GGA-PBEsol gives Au₂Y₂Te (Amm2) a density of states N(E) averaged over approximately EF ± 0.4 eV of 0.831 states/eV per atom and a maximum phonon frequency at Γ (simulation cell) of 185.0 cm^-1.